Calculated properties

| formula | symmetry | case | functional | result |
|---|---|---|---|---|
| Co2B | I4/mcm | (112) surface | r²SCAN | γ_surf 2.8 J/m2 |
| MgAl2GeN4 | I-42m | - | G0W0@r²SCAN | hole complexity factor (G0W0) 4.3; G0W0 hole effective mass along the lightest direction 1.71 m_e; one-shot GW effective mass of holes in the heaviest direction 1.81 m_e; assured p-type complexity factor calculated with G0W0 2.5; assured valence-band density of states effective mass in the G0W0 approximation 3.26 m_e |
| Ti2InC | P6_3/mmc | - | r²SCAN | ω_ln 31.0 meV; twice the first moment of the Eliashberg function α²F(ω) in r2SCAN 220 meV² |
| BaLu2O4 | Pnma | - | r²SCAN | density ρ 8.76 g/cm3; energy relative to competing phases -5 meV/atom; atomization energy per atom 6.69 eV atom⁻¹ |
| Cu2GeTe2S | Imm2 | - | r²SCAN | atomic volume 24 Å³/atom |
| Zr4Co7Ge6 | Im-3m | - | r²SCAN | site magnetic moment (max.) 1.18 μ_B; net magnetization 0.05 T; spin polarization ratio at the Fermi energy (absolute value) 94 %; magnetic energy difference ΔE = E_other − E_FM (lowest-energy other order) -14 meV per magnetic atom |
| Ti2Sn3O10 | Cmm2 | - | r²SCAN+rVV10 | electron effective mass for density of states calculations 1.67 m_e; hole DOS mass 2.01 m_e; closest approach in energy of the next band to the lowest conduction band in the vicinity of the CBM 0.23 eV; smallest principal value of the conduction-band effective mass tensor 1.63 m_e; maximum directional electron effective mass 3.45 m_e; absolute CBM offset between spin channels 0.00 eV |
| MnFeGa2 | I4/mmm | - | r²SCAN+rVV10 | atomic volume 13 Å³/atom |